Calculated properties

formula  space group  system  theory  remark  result
PtPd2NiSi4  Pm  +1.5% biaxial strain in the (001) plane  DFT-LDA  -  average DOS within approximately ±0.2 eV of the Fermi level 0.272 states/eV per atom; strain-induced change in total energy 4.900 meV/atom; mean in-plane stress (negative in compression) 3.698 GPa
ThPb2  P4/nmm  -  r2SCAN+SOC  -  average DOS within approximately ±0.2 eV of the Fermi level 0.548 states/eV per atom
WP2  Cmc21, no. 36  +3.6% shear strain between [010] and [001]  DFT (PBE)  -  average DOS within approximately ±0.2 eV of the Fermi level 0.184 states/eV per atom
FeVGe  P-62m, no. 189  -  DFT (PBEsol)  -  average DOS within approximately ±0.2 eV of the Fermi level 0.652 states/eV per atom; degree of spin polarisation around E_F 32.41 %; largest on-site spin moment 1.303 Bohr magnetons
B2 WMo  Pm-3m  +1.5% biaxial strain in the (001) plane, other dimensions held  DFT (PBE)  -  average DOS within approximately ±0.2 eV of the Fermi level 0.534 states/eV per atom; strain-induced change in total energy 12.99 meV/atom; mean in-plane stress (negative in compression) 9.370 GPa
BiInAg  Imm2, no. 44  +2% uniaxial strain along [010], other dimensions held  WC  -  average DOS within approximately ±0.2 eV of the Fermi level 0.427 states/eV per atom; average electron speed at the Fermi level 9.269 10⁵ m/s
1T-PtSe2  -  at 2 GPa  r2SCAN+rVV10  -  average DOS within approximately ±0.2 eV of the Fermi level 0.181 states/eV per atom; average electron speed at the Fermi level 4.197 10⁵ m/s
ordered Co2Hf0.5Zr0.5Si2  C2/m, no. 12  +0.75% uniaxial strain along [001]  DFT (PBE)  -  average DOS within approximately ±0.2 eV of the Fermi level 0.541 states/eV per atom; strain-induced change in total energy 0.583 meV/atom; uniaxial tensile stress (negative in compression) 1.760 GPa
CuCo  P-6m2, no. 187  -  DFT (PBEsol)  -  average DOS within approximately ±0.2 eV of the Fermi level 1.052 states/eV per atom; average electron speed at the Fermi level 3.036 10⁵ m/s; degree of spin polarisation around E_F -66.78 %; largest on-site spin moment 1.532 Bohr magnetons
Cu2Co  C2/m, no. 12  on the lattice of PtCu2  DFT (PBEsol)  -  average DOS within approximately ±0.2 eV of the Fermi level 0.999 states/eV per atom; degree of spin polarisation around E_F -66.26 %; largest on-site spin moment 1.777 Bohr magnetons
Mn3S2Se  I-4m2, no. 119  -3.6% biaxial strain in the (001) plane, other dimensions held  DFT-LDA  not the ground state  average DOS within approximately ±0.2 eV of the Fermi level 0.462 states/eV per atom; degree of spin polarisation around E_F -35.68 %; largest on-site spin moment 4.693 Bohr magnetons
IrPt  R-3m, no. 166  -  DFT (PBEsol)  -  average DOS within approximately ±0.2 eV of the Fermi level 1.344 states/eV per atom; average electron speed at the Fermi level 4.863 10⁵ m/s
TaSiC2  Pmm2  -  DFT-LDA  -  average DOS within approximately ±0.2 eV of the Fermi level 0.378 states/eV per atom; average electron speed at the Fermi level 3.728 10⁵ m/s
In2CuGeO6  P-6m2, no. 187  -1.2% biaxial strain in the (0001) plane  r2SCAN meta-GGA  -  average DOS within approximately ±0.2 eV of the Fermi level 0.083 states/eV per atom; degree of spin polarisation around E_F -43.47 %; largest on-site spin moment 0.755 Bohr magnetons; strain-induced change in total energy 2.541 meV/atom; mean in-plane stress (negative in compression) -2.792 GPa
NbVO4  Cmmm, no. 65  -  r2SCAN meta-GGA  doubtful: the cells may be in different spin or electronic states, so their differences needn't come from the stated change  average DOS within approximately ±0.2 eV of the Fermi level 0.234 states/eV per atom; degree of spin polarisation around E_F 92.19 %
Mo2Ga3  P4/m  -  r2SCAN meta-GGA  -  average DOS within approximately ±0.2 eV of the Fermi level 0.569 states/eV per atom